First-principles data

## tetragonal silver gallium sulfide
DFT (PBE) results
elastic constant C33: 73.8 GPa
elastic constant C44: 26.8 GPa
elastic constant C66: 32.5 GPa
measured: C33 75.8 GPa (chalcopyrite, Brillouin scattering), C44 24.1 GPa (chalcopyrite, Brillouin scattering), C66 30.8 GPa (chalcopyrite, Brillouin scattering)